We ran r2SCAN on HSE06 geometries on Rh on the Zr site (RhZr) in baddeleyite (ZrO2) (charge -2, spin 1/2, about C1 symmetry, nucleus: O with 3 Zr at 2.08 to 2.16 Å, 2.56 Å from the atom with the most spin) (remark: this charge is never the stable one; in a test radical the isotropic part was over 25% off the all-electron value) and found that its ¹⁷O Fermi contact term is -38.6 MHz and its electron–nuclear dipolar coupling constant T for ¹⁷O (A∥ = A_iso + 2T) is -4.65 MHz.

We ran rev-vdW-DF2//r2SCAN+rVV10 on the reaction CoI* + Cl* → CoClI(g) at the added Co atom (originally bonded to 4 Cl) on CoCl2(10-14) with one added CoCl2 unit (1.49 nm² cell) (remark: not checked against measurements; its electronic state is in doubt) and found that its desorption energy (E_des) of the etch product is 1.48 eV.

We ran r2SCAN with a full core hole on the O atom (of those within 4 Å) whose 1s level changes most at an O vacancy (charge 0) in amorphous In-Ga-Zn-O (In:Ga:Zn = 2:3:1) (remark: such values missed their lab check; a learned potential made the glass; some sites may ionize in a larger cell; some sites include a lasting rearrangement of the glass) and found that its 1-standard-deviation spread in the center of gravity of the O K-edge absorption spectrum over 32 sites is 0.30 eV, its O K-edge XAS centroid (528–548 eV, 1 eV broadening, calibrated to the measured ZnO peak), averaged over the 6 sites bonded to 2 In and 1 Ga is 538.49 eV, its spectral center of mass of the oxygen K-edge XAS within 528–548 eV, after 1 eV broadening and alignment to the measured ZnO peak, mean over the 3 oxygen sites whose bonded neighbors are 2 indium, 1 gallium and 1 zinc is 538.53 eV, its O K-edge XAS centroid (528–548 eV, 1 eV broadening, calibrated to the measured ZnO peak), averaged over the 3 sites bonded to 3 In and 1 Zn is 538.23 eV, its O K-edge XAS centroid (528–548 eV, 1 eV broadening, calibrated to the measured ZnO peak), averaged over the 5 sites bonded to 1 In and 2 Ga is 538.73 eV and its spectral center of mass of the oxygen K-edge XAS within 528–548 eV, after 1 eV broadening and alignment to the measured ZnO peak, mean over the 4 oxygen sites whose bonded neighbors are 1 indium, 1 gallium and 1 zinc is 538.33 eV.

We ran GGA-PBEsol on the band of the Ge-H stretch of GeH2 bonded to Ge and Si (2 modes per cell) at the reacting site after the step Ge2H6(g) → Ge2H5* + H* (at two bonded surface atoms (bare Si and bare Si)) on otherwise H-covered Si(110) (1.3 nm² cell) (remark: not checked against measurements; the product may have lower forms; rough, from few k-points) and found that its sum of the two in-plane components of the infrared intensity per cell is 310 km/mol.

When the reaction Si-O + NH3 → Si-NH2 + H-O of one molecule with one Si-O bond in compacted amorphous SiO2 (one site chosen for a low-lying TS, d(Si–O) = 1.65 Å, ∠Si–O–Si = 123°, 4 O on the attacked Si, 2 Si on the leaving O) is calculated with r2SCAN+rVV10 (remark: the glass is a bond-switching model), the theoretical E_g(Γ) before the molecule arrives is 6.28 eV, the theoretical HOMO–LUMO gap of the reactant-complex cell at Γ is 5.51 eV, the theoretical Γ-point band gap of the cell at the transition state is 5.08 eV and the theoretical E_g(Γ) of the product cell is 5.60 eV.

When Be on Ga's site next to Zn on Ga's site in wurtzite GaN [P63mc] (net spin 1 μB at charge -1 and 0 μB at charge -2) is calculated with DD-r2SCAN (remark: the pair isn't bound at some charges), the ε(−1/−2) − E_v is 1.32 eV and the E_c − ε(−1/−2) is 2.37 eV.

When aqueous Ga-P scission with H3PO4 as the etching species (Ga(OH)2(H2O)-PH2 cluster for GaP) (1 additional explicit water molecule(s), 1 M etchant, pathway starting with coordination of the new group to the metal) is calculated with r2SCAN-D4/SMD//B3LYP-D4 (remark: this method missed its lab check; in ωB97M-V/SMD it lies below a neighboring minimum, so is no barrier from that side; includes the metal's uptake of water; the metal may hold too few waters), the TS3 free energy vs. free reactants (Ga-P bond rupture, 25 °C) is -35.0 kJ mol⁻¹.

When gaseous IrMeF2 (name: difluoro(methyl)iridium) is calculated with G0W0@ωB97X-D3(BJ)//ωB97X-D3(BJ) (remark: not checked against measurements), the binding energy of the occupied level numbered 7 from the HOMO, degenerate sets counted once is 12.9 eV, the binding energy of the occupied level numbered 8 from the HOMO, degenerate sets counted once is 13.3 eV, the binding energy of the occupied level numbered 9 from the HOMO, degenerate sets counted once is 14.3 eV, the binding energy of the occupied level numbered 10 from the HOMO, degenerate sets counted once is 14.4 eV, the binding energy of the occupied level numbered 11 from the HOMO, degenerate sets counted once is 14.7 eV and the binding energy of the occupied level numbered 12 from the HOMO, degenerate sets counted once is 15.1 eV.

We ran B2GP-PLYP-D3(BJ)//ωB97X-D3(BJ) on the gas-phase ion-pair formation e⁻ + W(NtBu)(NMe2) → W(NtBu)⁻ + NMe2⁺ (rearranged) + e⁻ (remark: not checked against measurements; a ground state's spin is unsure) and found that its thermodynamic threshold energy at 0 K is 8.79 eV.

We ran ωB97M-V/C-PCM//B3LYP-D4 with no outer waters and a literature proton hydration energy on the aqueous half-reaction [VO2F(OH)]⁻ + H2O + e⁻ ⇌ [VOF(OH)3]²⁻ (remark: the same calculation in ωB97M-V/SMD missed its lab check) and found that its standard redox potential (vs. SHE) is -0.48 V.

We ran transition-state theory on rev-vdW-DF2//r2SCAN+rVV10 on the reaction Ge-H* + TiCl4 → Ge-Cl* + TiHCl3 (ligand's swap with surface hydrogen) on Ge(100)-(2×1)-H with singly H-terminated dimer atoms (cell cross-section 1.28 nm² parallel to the surface) (remark: not checked against measurements; the products lie above the transition state) and found that its log10(k/s⁻¹) from the adsorbed state at 300 °C is 3.5 and its log10(k/s⁻¹) from the adsorbed state at 400 °C is 4.7.

We ran harmonic transition-state theory on RPBE//rev-vdW-DF2 on AlCl3* → AlCl2* + Cl* on Al3Sc(111) (Al/Sc-terminated) with 2.5 nm⁻² of preadsorbed acetylacetonate (2.03 nm² cell, acac: acetylacetonate) (remark: the barrier may be too high, as the path starts above the reactants' lowest state; may be too fast, as any rise to the separated fragments isn't counted) and found that its log10 γ (reaction probability per gas-phase collision with the surface, no blocking by the layer, 300 °C) is -0.4.

When Si-O hydrolysis of Si(OH)3-OSn(OH)3(aq) by H2O (Sn silicate cluster) (extra explicit H2O: 3, medium: pure water, mechanism: associative) is calculated with PBE0-D3(BJ)/SMD//B3LYP-D4 (remark: this method missed its lab check; includes the metal's uptake of water; the metal may hold too few waters; forms with a further bridge, which can be much lower, were left out), the G(first intermediate, adduct) − G(separated reactants) at 25 °C is 32.1 kJ mol⁻¹, the ΔG of TS2 vs. separated reactants (H transfer, 25 °C) is 25.4 kJ mol⁻¹, the ΔG of the second intermediate vs. separated reactants (adduct, 25 °C) is 13.3 kJ mol⁻¹ and the TS3 free energy vs. free reactants (Si-O bond rupture, 25 °C) is 22.5 kJ mol⁻¹.

When Ta at an interstitial site (Ta_{i}) in V2N [P-31m, no. 162] is calculated with r²SCAN (remark: not checked against measurements; it pushes an atom of V off its site), the Ta defect formation energy (reference: elemental bulk Ta) is 5.66 eV.

We ran DFT-LDA on polar orthorhombic HfO2 (space group Pca2_1) with 3.12% of the cations replaced by Y and 1.56% of the anions replaced by H (stress-free, one SQS (Hf31YO63H), homogeneous switching, polar layers become spacers and spacers become polar) (remark: the same calculation in r2SCAN+rVV10 missed its lab check; another path to the same state is lower; real films switch at far lower fields) and found that its intrinsic coercive field from the maximum slope of the switching path, forward is 22.3 MV/cm and its ideal coercive field from the steepest point of the switching energy profile, backward is 20.8 MV/cm.

We ran r2SCAN with HSE06 band edges on Bi incorporated on the Ce sublattice in ceria (CeO2) (remark: such peaks were too low in GaN; this method missed its lab check on levels) and found that its E_em (radiative e⁻ capture, initial charge +1) is 1.66 eV.

When the reaction N2H4* → NH2NH* + H* on Mo(110) precovered with 2.9 (CH3)3CN per nm² (1.75 nm² cell) is calculated with rev-vdW-DF2, the TS N···H distance (bond cleavage) is 1.40 Å, the transition-state imaginary-mode wavenumber with immobile slab atoms, sign dropped is 1338 cm-1, the net atomic Bader charges summed over the adsorbate in the transition state is -0.40 e and the ΔZPE‡ (forward) is -0.22 eV.

When C2H2* dissociation to 2 CH* on CoAl(110) (mixed Al/Co termination) with an AlCl coverage of 4.4 nm⁻² (0.91 nm² of surface per periodic cell) is calculated with optB88-vdW//rev-vdW-DF2 (remark: not checked against measurements), the ΔE of reaction with adsorbates at infinite separation is 0.45 eV.

We ran r²SCAN on an In atom (bonded to 5 O and 1 H; to 5 O without the defect; 2.01 Å from the defect) at interstitial H (charge -1; as H on metal; nearest metals In at 1.7 Å, In at 2.0 Å, In at 3.0 Å, In at 3.3 Å and In at 3.4 Å) in In-Ga-O in the amorphous phase (In:Ga at. ratio 3:1) (remark: such values missed their lab check, which had only other elements; a learned potential made the glass; usually not the lowest form at this charge) and found that its ¹¹⁵In nuclear quadrupole coupling constant (C_Q) is 131 MHz and its EFG asymmetry parameter η is 0.53.

When an O atom (bonded to 3 In and 1 Zn at 2.11 to 2.19 Å) in In-Zn-O in the amorphous phase (In:Zn at. ratio 5:1) (pristine, quenched model 6) is calculated with r²SCAN (remark: such values missed their lab check; a learned potential made the glass), the ¹⁷O QCC (C_Q) is 1.39 MHz and the EFG asymmetry parameter η is 0.79.

We ran HISS on an O vacancy adjacent to the Si(001)/SiO2 interface in model 3 (0.1 Å into the amorphous SiO2 from interface 1, total charge +1, reaction: Si-H-Si → Si-Si + H on a nearby anion) (remark: one path at one site in one model; not checked against measurements) and found that its reaction energy ΔE_r (E_FS − E_IS) is 0.78 eV.

When near-interface H interstitial in the nitrided SiO2/4H-SiC(11-20) stack (4.9 Å inside a-SiO2 from interface 2, coordinated by 1 O (q = +1) or 1 Si (q = -1)) is calculated with HSE (remark: one site in one model; this method missed its lab check), the isotropic hyperfine coupling constant A_iso of the 1H nucleus with the most spin density, charge state 0 is 1464.5 MHz.

When Cr on the Dy site (CrDy) in cubic Dy2O3 (8a site, CN = 6 (O), d_avg = 2.28 Å) is calculated with r2SCAN with HSE06 band edges (remark: this method missed its lab check), the lowest stable charge state is -1 e.

When the reaction Zr* + 4 F* + 3 Hdmae(g) → Zr vacancy + ZrF(dmae)3(g) + 3 HF(g) (dmae = 2-dimethylaminoethoxide) at a top Zr atom (originally bonded to 6 F) on β-ZrF4(100) (1.54 nm² cell) is calculated with ωB97M-V//r2SCAN+rVV10 (remark: r2SCAN+rVV10 missed its lab check on which materials etch), the energy of the overall reaction per atom removed is 3.42 eV.

When an O atom (bonded to 3 In; 3.86 Å from the defect) at an O vacancy holding two H (charge +2; as one H on metal and a hydroxyl; the missing O was bonded to 2 In and 2 Zn; nearest metals Zn at 2.2 Å, In at 2.2 Å, Zn at 2.3 Å, In at 2.6 Å and In at 2.9 Å) in In-Zn-O in the amorphous phase (In:Zn at. ratio 2:1) is calculated with HSE06 on r2SCAN geometries (remark: such values missed their lab check; a learned potential made the glass; includes a lasting rearrangement of the glass), the ¹⁷O QCC (C_Q) is 4.98 MHz.

When the near-interfacial P_Si defect with H incorporated in Al2O3-on-Si(001) (3.2 Å below the upper Al2O3/Si(001) interface (interface 1), in the Si) is calculated with HSE (remark: one site in one model; this method missed its lab check), the P-31 isotropic hyperfine constant (A_iso) on the maximum-spin atom, charge state +1 is 464.6 MHz.

When the reaction O3* → O2* + O* on Rh(211) precovered with 2.8 CH2CHCH2 per nm² (1.07 nm² cell) is calculated with harmonic transition-state theory on optB88-vdW//rev-vdW-DF2 (remark: the same calculation in rev-vdW-DF2 missed its lab check on clean surfaces' barriers; the layer rearranges into a higher form than its reference, and a lower one may exist; no saddle, as the path falls straight to the products), the log10 of the backward rate constant in site⁻¹ s⁻¹ at 300 °C and unit coverages is -8.7 and the log10 γ (reaction probability per gas-phase collision with the surface, no blocking by the layer, 300 °C) is 0.0.

When the reaction Ru(dmpd)2* → Ru(dmpd)* + dmpd* on Ru(0001) precovered with 7.5 O per nm² (1.59 nm² cell, dmpd: 2,4-dimethylpentadienyl) is calculated with harmonic transition-state theory on r2SCAN+rVV10//rev-vdW-DF2 (remark: the same calculation in rev-vdW-DF2 missed its lab check on clean surfaces' barriers; the barrier may be far too high, as the path may not begin at the reactant's lowest pose; DFT didn't follow the whole path; the saddle is mainly another motion than the bond's breaking; may be too fast, as any rise to the separated fragments isn't counted), the log10 k_f(200 °C) in s⁻¹ is 7.6, the log10 k_f(300 °C) in s⁻¹ is 8.6 and the log10 k_f(400 °C) in s⁻¹ is 9.3.

When C on Al's site next to Si on Al's site in α-Al2O3 [R-3c] (charge +1, spin 1/2, about C3 symmetry, nucleus: Al with 6 O at 1.80 to 2.14 Å, 3.12 Å from the atom with the most spin, mean of 3 alike) is calculated with DD-PBE0 on HSE06 geometries, the e²qQ/h of ²⁷Al is 6.64 MHz and the Voronoi atomic spin population ρ is 0.007 electrons.

When an O atom (bonded to 1 In, 1 Ga and 1 Zn; to 1 In, 1 Ga and 2 Zn without the defect; 3.26 Å from the defect) at an O vacancy (charge +2; the missing O was bonded to 1 In, 1 Ga and 2 Zn; nearest metals Zn at 1.5 Å, Ga at 2.3 Å, In at 2.4 Å, Ga at 3.2 Å and Zn at 3.3 Å) in amorphous InGaZnO4 of low density (5.53 g/cm³) is calculated with LAK on r2SCAN geometries (remark: such values missed their lab check; a learned potential made the glass), the ¹⁷O QCC (C_Q) is 4.93 MHz.

When vacancy-assisted K migration in HfN [Fm-3m, no. 225] (substitutional on the Hf site, paired with V_Hf) is calculated with optB86b-vdW on r2SCAN geometries (remark: not checked against measurements), the binding energy of the solute–vacancy pair (positive values mean binding) is 0.03 eV.

When a surface Zn atom (bonded to 4 O; 1.4 Å below the adsorbate-free surface's top heavy atom) beside intact adsorbed ZnEt2 on hydroxyl-covered wurtzite-type ZnO(0001) bearing 5.6 bridge-bonded OH groups per square nanometer (adsorbed at an areal density of 0.92/nm²) is calculated with r2SCAN on r2SCAN+rVV10 geometries (remark: the slab has an unscreened polarization field; at best metastable, as a reacted form is lower; a bond of the surface opens), the ground-state Bader charge of Zn is 1.28 e and the Bader atomic charge q(Zn) in the core-hole final state, hole charge counted is 1.85 e.